Calculated properties

With r²SCAN+rVV10, we obtain for TaNb2Pb (P4/nmm) a magnetic moment per atom of 0.0 Bohr magnetons per atom.
Calculations on trigonal CsSc₉Ir₈Pt₄Al₅Te₂ (P3m1, no. 156) with DFT-r2SCAN (remark: the magnetic order is undecided) yield a magnetic moment per atom of 0.0 Bohr magnetons per atom.